Simulation summary

PBEsol on rescaled r²SCAN geometries predicts that cleavage fracture on (001) planes in dinickel silicide (Ni2Si) (space group Pnma) (Co2Si structure, setting with c > a > b, interlayer spacing 0.63 Å at the cut, Ni termination on both surfaces) (remark: not checked against measurements) has a relaxed work of separation (both faces together, in the 1×1 cell) of 4.72 J/m², a rigid work of separation (both faces together, unrelaxed) of 4.98 J/m² and a peak traction (in rigid separation, estimated at r2SCAN's peak opening) of 32.5 GPa.
r2SCAN predicts that cleavage fracture on (101) planes in gallium sesquioxide (Ga2O3) (space group C2/m) (β-gallia structure, lattice parameters b < c < a, monoclinic angle 104°, corrugated surfaces interpenetrating by 1.27 Å, gallium termination on each) (remark: not checked against measurements; may depend on the slab's thickness; the clean faces are a reconstruction, which may need heat to form) has a relaxed work of separation (both faces together, in the 1×1 cell) of 3.07 J/m².
r2SCAN gives cleavage through a sheet of Ru on Cu sites in the (100) plane of Cu (space group Fm-3m) (3.92 Ru per nm² or 1 per 4 primitive cells of the plane, neutral cell, cut between atomic planes 1.79 Å apart) (remark: not checked against measurements) a relaxed work of separation (both faces together) of 3.79 J/m².
optB88-vdW on rescaled r²SCAN+rVV10 geometries predicts that cleavage fracture on (0001) planes in stannic sulfide (SnS2) (space group P-3m1) (1T, cut between planes spaced 3.03 Å apart, S on both fracture faces) (remark: not checked against measurements) has a relaxed work of separation (both faces together, in the 1×1 cell) of 0.335 J/m², a rigid work of separation (both faces together, unrelaxed) of 0.335 J/m² and a peak traction (in rigid separation, estimated at r2SCAN+rVV10's peak opening) of 1.45 GPa.
r²SCAN+rVV10 on r²SCAN geometries gives cleavage fracture on (001) planes in bismuth oxyselenide (Bi2O2Se) (space group I4/mmm) (anti-ThCr2Si2-type structure, a cut that shares one atomic plane's atoms between the two sides, with O outermost on both sides) (remark: not checked against measurements; the clean faces are a reconstruction, which may need heat to form; may depend on the slab's thickness) a relaxed work of separation (both faces together, in the 1×1 cell) of 2.89 J/m².
r2SCAN predicts that cleavage fracture on (01-11) planes in silicon(IV) oxide (SiO2) (space group P3121) (α-quartz prototype, cleavage plane between layers spaced by 0.94 Å, terminating species O on each side) (remark: not checked against measurements; the slab may have begun to change phase, so it may depend on the thickness; the clean faces are a reconstruction, which may need heat to form; may depend on the slab's thickness; the indices depend on the axes' setting, which may be turned 180° about c from the usual one) has a relaxed work of separation (both faces together, in the 1×1 cell) of 2.38 J/m².
r2SCAN predicts that cleavage on the (211) plane of Rh (space group Fm-3m) (cut between atomic planes 0.78 Å apart) (remark: not checked against measurements; r2SCAN probably overstates the clean faces' magnetism) has a relaxed work of separation (both faces together, in the 1×1 cell) of 5.22 J/m², a rigid work of separation (both faces together, unrelaxed) of 5.36 J/m², a peak traction (in rigid separation) of 33.3 GPa, an opening at the peak traction of 0.51 Å and a rigid work of separation per broken bond of 0.59 eV.
RPBE on rescaled r²SCAN geometries predicts that cleavage fracture on (10-11) planes in vanadium disilicide (VSi2) (space group P6222) (C40-type structure, cut along a corrugated surface whose sides mesh by 0.03 Å, Si terminating both sides) (remark: not checked against measurements; may be of another magnetic state) has a relaxed work of separation (both faces together, in the 1×1 cell) of 3.74 J/m².
r²SCAN+rVV10 on r²SCAN geometries gives cleavage fracture on (10-10) planes in cadmium(II) selenide (CdSe) (space group P63mc) (B4 structure, cut through a 2.50 Å interplanar gap, each side ending in Cd and Se atoms) (remark: not checked against measurements) a relaxed work of separation (both faces together, in the 1×1 cell) of 0.850 J/m², a rigid work of separation (both faces together, unrelaxed) of 1.382 J/m² and a peak traction (in rigid separation, estimated at r2SCAN's peak opening) of 8.90 GPa.
RPBE on rescaled r²SCAN geometries predicts that cleavage through a sheet of In on Ru sites in the (0001) plane of Ru (space group P63/mmc) (3.95 In per nm² or 1 per 4 primitive cells of the plane, neutral cell, cut between atomic planes 2.13 Å apart) (remark: not checked against measurements; may be of another magnetic state) has a relaxed work of separation (both faces together) of 3.46 J/m².
r²SCAN+rVV10 on r²SCAN geometries predicts that cleavage fracture on (210) planes in lithium fluoride (LiF) (space group Fm-3m) (interplanar spacing 0.89 Å at the cut, both faces terminated by Li and F, 3.99 × 8.92 Å reconstruction cell) (remark: not checked against measurements) has a relaxed work of separation (both faces together, for the lowest structure found in r2SCAN) of 1.525 J/m².
r2SCAN gives cleavage on the (010) plane of HfO2 (space group Pca21) (polar orthorhombic structure, axes b < c < a, cut between atomic planes 0.71 Å apart, with O outermost on both sides) (remark: not checked against measurements) a relaxed work of separation (both faces together, in the 1×1 cell) of 4.14 J/m², a rigid work of separation (both faces together, unrelaxed) of 5.86 J/m², a peak traction (in rigid separation) of 46.7 GPa, an opening at the peak traction of 0.45 Å and a rigid work of separation per broken bond of 2.42 eV.
RPBE on rescaled r²SCAN geometries gives cleavage on the (10-10) plane of HfB2 (space group P6/mmm) (AlB2-type structure, cut between atomic planes 0.91 Å apart, with Hf outermost on one side and B on the other) (remark: not checked against measurements) a relaxed work of separation (both faces together, in the 1×1 cell) of 7.60 J/m², a rigid work of separation (both faces together, unrelaxed) of 8.61 J/m² and a peak traction (in rigid separation, estimated at r2SCAN's peak opening) of 54.1 GPa.
PBEsol on rescaled r²SCAN geometries gives cleavage fracture on (100) planes in disilicon dinitride oxide (Si2N2O) (space group Cmc21) (sinoite structure, axes c < b < a, a cut that shares one atomic plane's atoms between the two sides, with O outermost on both sides, reconstructed in a cell of 7.33 × 7.33 Å at 97°) (remark: not checked against measurements; may be of another magnetic state; may depend on the slab's thickness; the clean faces are a reconstruction, which may need heat to form; the slab may have begun to change phase, so it may depend on the thickness) a relaxed work of separation (both faces together, for the lowest structure found in r2SCAN) of 3.88 J/m².
r²SCAN+rVV10 on r²SCAN geometries gives decohesion at a (110) layer of interstitial hydrogen atoms in columbium (Nb) (space group Im-3m) (1 H per 4 primitive in-plane unit cells (planar density 3.24 × 10¹⁴ cm⁻²), electrically neutral cell, fracture plane between layers initially 2.34 Å apart) (remark: not checked against measurements) a relaxed work of separation (both faces together) of 4.69 J/m².
r2SCAN gives cleavage along a (100) plane doped with Bi at Mo sites in molybdenum (Mo) (space group Im-3m) (1 Bi per 4 primitive in-plane unit cells (planar density 2.52 × 10¹⁴ cm⁻²), electrically neutral cell, fracture plane between layers initially 1.58 Å apart) (remark: not checked against measurements; r2SCAN probably overstates the clean faces' magnetism) a relaxed work of separation (both faces together) of 4.99 J/m².
r²SCAN+rVV10 on r²SCAN geometries predicts that cleavage fracture on (110) planes in CuZn (space group Pm-3m) (cleaved between atomic layers 2.06 Å apart, each surface terminated by both Cu and Zn) (remark: not checked against measurements) has a relaxed work of separation (both faces together, in the 1×1 cell) of 3.21 J/m², a rigid work of separation (both faces together, unrelaxed) of 3.25 J/m² and a peak traction (in rigid separation, estimated at r2SCAN's peak opening) of 20.9 GPa.
PBEsol on rescaled r²SCAN geometries gives cleavage fracture on (01-12) planes in Ni2Al3 (space group P-3m1) (D5₁₃ (Ni2Al3 prototype), 1.83 Å interplanar cut, mixed Ni-Al termination on both sides) (remark: not checked against measurements; the indices depend on the axes' setting, which may be turned 180° about c from the usual one) a relaxed work of separation (both faces together, in the 1×1 cell) of 4.06 J/m², a rigid work of separation (both faces together, unrelaxed) of 4.18 J/m² and a peak traction (in rigid separation, estimated at r2SCAN's peak opening) of 27.3 GPa.
r²SCAN+rVV10 on r²SCAN geometries predicts that cleavage fracture on (110) planes in titanium monosilicide (TiSi) (space group Pnma) (FeB-type, b < c < a, cut at an interlayer spacing of 0.47 Å, symmetric Ti termination) (remark: not checked against measurements) has a relaxed work of separation (both faces together, in the 1×1 cell) of 4.30 J/m², a rigid work of separation (both faces together, unrelaxed) of 4.74 J/m² and a peak traction (in rigid separation, estimated at r2SCAN's peak opening) of 31.6 GPa.